Simulation summary

Q: What does PET-OMat-S (machine-learned potential) give for $\mathrm{Mn_{Ti}}$ (site 2 of 2) in Ti$_8$GaC$_4$ (space group C2/m) (1 in every 16 substituted)?
A: The substitution energy E$_{sub}$ is 1.3 eV.

Task: estimate the optB88-vdW result for $\mathrm{Cu_{Mg}}$ in MgNi$_2$In (space group P4/mmm) (1 in every 8 substituted) (remark: doubtful: it includes the strain energy of another functional's geometry).
Answer: substitution energy E$_{sub}$ 0.8 eV

Task: estimate the r²SCAN result for Se substituting for C in Al4CO4 (space group Cmc21) (1 in 6).
Answer: substitution energy E$_{sub}$ 4.2 eV

Task: estimate the r²SCAN result for $\mathrm{Al_{Sn}}$ in La$_6$Sn$_2$NO (space group Fm-3m) (1 in every 8 substituted) (remark: doubtful).
Answer: substitution energy E$_{sub}$ 1.2 eV